SnV2(110) slab (space group #139), thickness t = 6.9 Å | DFT-PBEsol | work function 4.56 eV
HfAgZn (space group P4/nmm), (100) surface, 7.8 Å film | MS0 | work function 3.81 eV
Al5AuRu4(110) slab (space group #123), thickness t = 6.4 Å | DFT-PBEsol | work function 4.87 eV
RuTlOCl4 (space group C2/m), sheet, 2 layers | DFT (LDA) (remark: doubtful) | work function 6.79 eV